DFT results

wet-etch step cleaving the Ge-H bond of Ge(GeH3)3-H (Ge cluster model) with OH⁻ and N(CH3)4⁺ in water, 3 further explicit waters, etchant at 1 mol/L, its parts already together, an alternative to the lowest path found, direct path with no adduct by r2SCAN-D4/SMD//B3LYP-D4 (remark: this method missed its lab check; ωB97M-V's barriers for Ge and SiGe are far above those from measured etch rates) → activation free energy at 25 °C (largest rise from the reactants or any earlier minimum) 112.3 kJ mol⁻¹
Ru (P6_3/mmc), pair of substitutional tungsten (replacing ruthenium) and interstitial nitrogen atoms, 96-site supercell, 2.02 Å apart, sharing 4 host neighbours, N beside 5 Ru by RPBE on rescaled r2SCAN geometries (remark: not checked against measurements) → binding energy (positive for attraction) 0.309 eV
clean (110)-oriented GaAs surface, surface Ga atom (bonded to 3 As, and to O of the adsorbate; 0.3 Å below the adsorbate-free surface's top heavy atom) beside intact adsorbed AlMe2(OiPr), coverage 0.74 per nm² by r2SCAN ΔSCF on r2SCAN+rVV10 geometries (remark: its lab check passed, but had no case like this; its calibration, in a metal, may not carry over) → Ga 2p3/2 core ionization energy (relative to the vacuum level of the surface with no adsorbate, calibrated using one experimental peak) 1121.85 eV
indium gallium oxide (amorphous, 1 In per 2 Ga), O atom (neighbours Ga at 1.88 Å (which has 4 O), Ga at 1.93 Å (4 O), In at 2.15 Å (5 O); 2.35 Å from the defect) at interstitial H (charge -1; as H on metal; nearest metals Ga at 1.6 Å, Ga at 1.8 Å, Ga at 2.9 Å, Ga at 3.1 Å and In at 3.2 Å) by HSE06 on r2SCAN geometries (remark: such values missed their lab check; a learned potential made the glass; usually not the lowest form at this charge; includes a lasting rearrangement of the glass) → ¹⁷O quadrupole coupling constant (C_Q) 4.18 MHz, EFG tensor asymmetry 0.46
α-cristobalite SiO2(101) with 4.9 single silanols per nm², band of the O-H stretch of weakly hydrogen-bonded OH bonded to Si (the highest in wavenumber of 3 such; one mode per cell) at the reacting site after the step O-H* + HfCp2Cl2 → O-Hf(C5H5)2Cl* + HCl, 1.6 nm² cell by r2SCAN+rVV10 (remark: such values missed their lab check in r2SCAN+rVV10; the product may have lower forms; rough for a hydrogen-bonded group) → fundamental frequency in the Morse oscillator model 3608 cm⁻¹
formation of 2 OH* from H2O* and O* on the Si/Ti-terminated (0001) facet of Ti5Si3 by rev-vdW-DF2 (remark: the program warned about an electronic state; the barrier may be too low, as DFT didn't follow the whole path) → dTS(O-H), breaking bond 1.34 Å, H-O bond length in the transition state (forming bond) 1.13 Å, imaginary frequency of the transition state (magnitude, rigid slab) 608 cm⁻¹, q_Bader(ads) at the TS -1.28 e, ZPE correction to the forward barrier -0.11 eV
ZrSiO4 (I4_1/amd), complex of a N-for-O substitution and a P-for-Si substitution, charge -1, spin 1/2, about C1 symmetry, nucleus: O with 1 Si at 1.61 Å and 2 Zr at 2.19 to 2.22 Å, 2.22 Å from the atom with the most spin by PBEsol on HSE06 geometries (remark: this charge is never the stable one; the sign means little, as η is near 1) → nuclear quadrupole coupling constant of ¹⁷O -2.45 MHz
otherwise H-passivated 4H-SiC(0001), reaction PH3(g) → PH2* + H* (dissociative adsorption) at two neighbouring top atoms (bare Si and bare Si), 0.98 nm² cell by r2SCAN+rVV10 → QTAIM (Bader) charge of the reacting P atom at the transition state 1.30 e, QTAIM (Bader) charge of the reacting H atom at the transition state -0.38 e
amorphous In-Zn oxide (In:Zn = 1:1), O atom (bonded to 1 In and 3 Zn at 1.91 to 2.17 Å), defect-free, quenched sample 5 by DFT (r2SCAN) (remark: such values missed their lab check; a learned potential made the glass) → ¹⁷O quadrupole coupling constant (C_Q) 1.81 MHz, EFG tensor asymmetry 0.65
OsAl (Pm-3m), substrate-free layer, 0.85 nm thick, parallel to the (110) plane, 4 atomic layers, 300 K, current along [001] by RPBE on rescaled r2SCAN geometries (remark: not checked against measurements) → conductance per unit width in the ballistic limit (Fermi energy shifted by -0.2 eV) 12.1 G₀/nm, conductance per unit width in the ballistic limit (Fermi energy shifted by -0.1 eV) 11.8 G₀/nm, conductance per unit width in the ballistic limit (Fermi energy shifted by +0.1 eV) 12.8 G₀/nm, conductance per unit width in the ballistic limit (Fermi energy shifted by +0.2 eV) 12.4 G₀/nm
hydroxylated (-111) surface of monoclinic HfO2, with 2.3 terminal and 2.3 bridging OH per square nanometre, ordered monolayer of the silanetriol C12H28O3Si (O-H* + R-Si(OH)3 → O-Si(OH)2R* + H2O, R = dodecyl), 4.58 molecules per nm², 2 per cell by r2SCAN+rVV10 on rev-vdW-DF2 geometries (remark: not checked against measurements; the silanes aren't cross-linked) → ΔE_rxn per molecule (vs uncoated surface + gas, negative if favourable) -2.03 eV
the reactant complex of the gas-phase ligand exchange Ru(CH2CHCH2)2(cod) + Al(CH3)3 → Ru(CH2CHCH2)(CH3)(cod) + Al(CH2CHCH2)(CH3)2, singlet; cod: 1,5-cyclooctadiene by PW6B95-D3(BJ)//ωB97X-D3(BJ) (remark: not checked against measurements) → H_rel (298 K, separated reactants as zero) -35.0 kJ mol⁻¹
ZnTe, N-for-Te substitution, charge -1, Td symmetry, atom: the defect's N, with 4 Zn as neighbours by DFT (r2SCAN) → maximum eigenvalue of the atom's 3×3 on-site Hessian block (all other atoms frozen) 12.4 eV/Å², on-site force constant along the intermediate principal axis (all other atoms fixed) 12.4 eV/Å², minimum principal value of the onsite force-constant tensor Φii (all other atoms clamped) 12.3 eV/Å²
HfZrO4 (Pc), La on Zr's site next to Sc on Hf's site, polar orthorhombic phase, Hf and Zr in alternate (001) planes, charge -1, spin 1/2, about C1 symmetry, nucleus: La with 8 O at 2.30 to 2.93 Å, part of the defect, 2.31 Å from the atom with the most spin by hybrid DFT (HSE06) (remark: this charge is never the stable one) → integrated spin magnetization in the atom's Voronoi volume 0.032 electrons, integrated s spin density inside the atomic PAW sphere 0.004 electrons, local p-channel spin population (PAW-sphere projection) 0.019 electrons, d-orbital spin population in the atom's PAW sphere 0.008 electrons, f-orbital spin population in the atom's PAW sphere 0.005 electrons
Cl-terminated Si0.5Ge0.5(100)-(2×1) surface with one Cl per dimer atom, etch step Cl(g) → Cl (on its neighbour Si), with the surface's Ge-Si parted (the first reaction of Cl• near the Ge-Si dimer bond of (*Si)2(*SiCl)GeCl), near the site: one Si atom starts bonded to Cl at 2.04, Ge at 2.38, Ge at 2.39, Ge at 2.46 Å, 1.22 nm² cell by rev-vdW-DF2//r2SCAN+rVV10 (remark: not checked against measurements; a structure isn't fully relaxed; its electronic state is in doubt; one random arrangement of the alloy; without the halogen atom's spin-orbit coupling) → E(product) − E(separated reactants) -1.86 eV
monoclinic ZrO2, complex of a Ca-for-Zr substitution and a N-for-O substitution, charge +3, at a 3-fold site of O, C1 symmetry by HSE06 at r2SCAN's lattice (remark: the structure may be metastable in r2SCAN) → mean N–O distance (defect N to 2 O neighbours) 1.245 Å
ZnSe, C-for-Zn substitution, neutral, 1e20 defects/cm³ by r2SCAN + T-matrix and Boltzmann transport (remark: this method missed its lab check) → mode-averaged phonon scattering rate at 0.5 THz due solely to defect-induced mass disorder 0.012 ns⁻¹, mode-averaged phonon scattering rate at 1 THz due solely to defect-induced mass disorder 0.22 ns⁻¹, mode-averaged phonon scattering rate at 1.5 THz due solely to defect-induced mass disorder 1.5 ns⁻¹, mode-averaged phonon scattering rate at 2 THz due solely to defect-induced mass disorder 8.7 ns⁻¹, mode-averaged phonon scattering rate at 3 THz due solely to defect-induced mass disorder 48 ns⁻¹
α-MoB, averaged over orientations, single crystal with fully diffuse surfaces by r2SCAN + a Boltzmann size-effect model (remark: not checked against measurements; its bulk resistivity comes from a calculation that missed its lab check) → 295 K resistivity of a 5 nm-thick film 23.8 μΩ cm, 295 K resistivity of a 10 nm-thick film 18.6 μΩ cm, 295 K resistivity of a 20 nm-thick film 15.9 μΩ cm, 295 K resistivity of a 50 nm-thick film 14.4 μΩ cm
Ga2O3 in the amorphous state, Ga atom (neighbours O at 1.85, 1.87, 1.89, 1.97 and 2.12 Å; nearest metal Ga at 3.00 Å; 4.21 Å from the defect) at an O vacancy with one H 2.1 Å away (charge 0; as H on metal; the missing O was bonded to 2 Ga; the metals nearest to the vacant site are Ga at 1.2 Å, Ga at 2.2 Å, Ga at 3.2 Å, Ga at 3.5 Å and Ga at 3.5 Å) by LAK on r2SCAN geometries (remark: a learned potential made the glass; this form is never the stable one in HSE06) → local s spin magnetization inside the PAW sphere 0.001 electrons, l = 1 projected spin population in the atom's PAW augmentation sphere 0.001 electrons, d-projected spin population within the atomic PAW sphere 0.001 electrons
single F adatom on a MoSe2 monolayer by transition-state theory on PBEsol with r2SCAN+rVV10's prefactor (remark: the same calculation in r2SCAN+rVV10 missed its lab check on barriers) → rate constant k_hop(25 °C) per path, easiest direction 4.3e+09 s⁻¹, rate constant k_hop(100 °C) per path, easiest direction 1.9e+10 s⁻¹, rate constant k_hop(250 °C) per path, easiest direction 1.1e+11 s⁻¹, rate constant k_hop(400 °C) per path, easiest direction 2.8e+11 s⁻¹
In-Ga-Zn oxide (amorphous, 1:1:4 metal atomic ratio), O atom (neighbours Zn at 1.95 Å (which has 4 O), In at 2.12 Å (4 O), In at 2.15 Å (4 O), Zn at 2.26 Å (4 O); 2.56 Å from the defect) at an O vacancy (charge 0; the missing O was bonded to 1 In, 1 Ga and 2 Zn; nearest metals Ga at 1.6 Å, Zn at 1.7 Å, In at 2.1 Å, Zn at 2.6 Å and Ga at 3.3 Å), 1 eV broadening, energy scale calibrated to ZnO's measured peak by r2SCAN with half a core hole (remark: such values missed their lab check; a learned potential made the glass) → rising-edge energy at 0.25 Mb in the O K-edge absorption spectrum 531.04 eV, centroid energy of the O K-edge absorption spectrum between 528 and 548 eV 538.27 eV, O K-edge XAS peak position (1st of 3 peaks) 532.9 eV, hν at the 2nd of 3 O K-edge absorption maxima 535.6 eV, oxygen K-edge NEXAFS peak position (3rd peak out of 3) 545.6 eV
wurtzite GaN (P63mc), P on N's site next to interstitial H, net spin 1 μB at charge 0 and 0 μB at charge -1, in a metastable form at charge -1 by DD-r2SCAN (remark: one charge is never the lowest (negative U); such values missed their lab check) → 0 K emission peak width (FWHM) for capture of a VBM hole by the -1 charge state 0.45 eV
additional germanium atom in the amorphous W4N matrix, relaxed from the largest voids, mean over sites by DFT (r2SCAN) (remark: this method missed its lab check; a learned potential made the glass; some hops end in hardly any well; other atoms move most in some hops; single hops understate the barrier to diffusion) → lowest hopping barrier (single jump) 2.02 eV, solution energy at the transition state of the lowest-barrier hop (bulk Ge reference) 2.68 eV
bare (111)-oriented gold surface, ordered monolayer of the sulfonic acid C8H18O3S (R-SO3H → RSO3* + ½ H2, R = octyl), 3.92 molecules per nm², 2 per cell by rev-vdW-DF2 (remark: this kind of calculation missed its lab check; without the herringbone reconstruction) → monolayer thickness d between the uppermost atoms of the uncoated substrate and of the molecules, neglecting H 10.4 Å
GeSe in the amorphous state, reaction Ge-Ge + H2O → Ge-OH + H-Ge of one molecule with one Ge-Ge bond, at one 2.47 Å bond picked as typical, with the attacked Ge bonded to 2 Se and 2 Ge, and the leaving Ge to 2 Se and 2 Ge at angles of 91°, 102° and 151° to the bond by PBE0-D3(BJ) on r2SCAN+rVV10 geometries (remark: a learned potential made the glass) → calculated zone-centre energy gap of the cell prior to the molecule's arrival 1.97 eV, calculated Eg (supercell, Γ, pre-reaction complex) 1.93 eV, calculated Γ-point band gap of the cell at the transition state 1.88 eV, calculated supercell band gap at Γ in the product state 1.95 eV
(0001)-oriented wurtzite-phase ZnO, surface-hydroxylated to 5.6 bridging OH groups/nm², C atom (in C6H15InN; bonded to 2 H and 2 C) of the adsorbed product of the step O-H* + InMe2(dmp) → O-InMe(dmp)* + CH4 (dmp = 3-dimethylaminopropyl), coverage 0.92 per nm² by PBEsol ΔSCF on r2SCAN+rVV10 geometries (remark: its lab check passed, but had no case like this; the slab has an unscreened polarization field; the slab's own field lowers the top's lines by roughly 0.2 eV against the substrate's; the product may have lower forms) → C 1s core ionization energy (relative to the vacuum level of the surface with no adsorbate, calibrated using one experimental peak) 288.33 eV
zircon-type HfSiO4, complex of a B-for-Si substitution and a Ti-for-Hf substitution, charge 0, spin 1/2, about Cs symmetry, nucleus: O with 1 Si at 1.64 Å, 1 Ti at 2.02 Å and 1 Hf at 2.31 Å, 2.84 Å from the atom with the most spin, mean of 2 alike by r2SCAN on HSE06 geometries (remark: a lower, rearranged state exists) → nuclear quadrupole coupling constant of ¹⁷O -3.17 MHz, integrated spin magnetization in the atom's Voronoi volume 0.021 electrons
bare GaP(110), etch step *GaCl2 + HCl(g) → *GaCl2-Cl + H (on 1 P), where Cl is shared with Ga (HCl splitting its H-Cl bond; once the site has reacted with 2 HCl), 1.25 nm² cell by transition-state theory on r2SCAN+rVV10 (remark: not checked against measurements) → common logarithm of the reaction frequency per free site in s⁻¹ at 600 °C, gas supplied at 1 Torr 4.5, log10 of the rate constant (s⁻¹) from an intermediate at 25 °C -8.9, log10 of the rate constant (s⁻¹) from an intermediate at 250 °C 0.4, log10 of the rate constant (s⁻¹) from an intermediate at 600 °C 5.4
elementary step AlH2(CH3)* → AlH(CH3)* + H* on the Al/Cu-terminated θ-CuAl2(101) surface by rev-vdW-DF2 (remark: this method puts whole depositions too far uphill) → ΔrE for separately adsorbed species -0.10 eV
Ru segregant at the coincidence interface between Mo(110) and β-Si3N4(0001), one solute atom per 1.05 nm², matched at 15:2 surface cells, rotated by 19.5°, Si3N4 strained by 3.6% and 1.5% by DFT (r2SCAN) (remark: not checked against measurements; an idealized interface, with no sites tried inside the Si3N4; the fracture surfaces are metastable; the parted face has a broken bond, near which the guest sits; includes a transfer of charge that parted faces wouldn't have) → free-surface segregation energy, solute on the Si3N4 fracture surface, referenced to a substitutional site in bulk molybdenum (negative if bound) -0.44 eV
In-Ga-Zn oxide (amorphous, 10:1:1 metal atomic ratio), Zn atom (bonded to 5 O; to 4 O without the defect; 3.37 Å from the defect) at interstitial H (charge -1; as a hydroxyl; nearest metals Ga at 2.5 Å, In at 2.7 Å, In at 2.9 Å, In at 2.9 Å and In at 2.9 Å) by DFT (r2SCAN) (remark: not checked against measurements; a learned potential made the glass; metals trap two of the electrons, and in HSE06 such forms are almost never as stable as charge +1; without the cell's charged background, about 0.2 eV higher per unit of positive charge; with the core hole its sign may differ) → initial-state Zn 1s binding energy relative to the average for zinc in the defect-free film -0.70 eV, change in the atom's initial-state Zn 1s binding energy on introducing the defect -0.27 eV
additional zinc atom in the amorphous Ta75Si25 matrix, relaxed from the largest voids, mean over sites by DFT (r2SCAN) (remark: a learned potential made the glass) → QTAIM charge of Zn at the saddle point of the hop with the smallest migration barrier -0.65 e, QTAIM atomic volume of Zn at the saddle point of the hop with the smallest migration barrier 14.7 Å^3, Zn magnetic moment at the saddle point of the easiest hop 0 Bohr magnetons, nearest-neighbour distance of Zn at the saddle point of the lowest-barrier hop 2.39 Å